DFT results

HSE06 ΔSCF on r2SCAN+rVV10 geometries predicts that a Si atom (bonded to 2 H, and to O of the surface) of intact adsorbed SiH2 on low-cristobalite SiO₂ (101) facet terminated by single silanols at 4.9/nm² (at a coverage of 0.61/nm²) (remark: not checked against measurements; at best metastable, as a reacted form is lower) has a Si 2p3/2 BE shift from Si with 2 bonded H neighbors in SiH₂ vapor of -2.20 eV. ωB97M(2)//ωB97M-V predicts that the gas-phase reaction HfCl3(OiPr) → HfHCl3 + Me2CO (remark: not checked against measurements; the saddle lies below the separated products) has a one-step enthalpy of the transition state relative to the reactants at 298 K of 191.4 kJ/mol.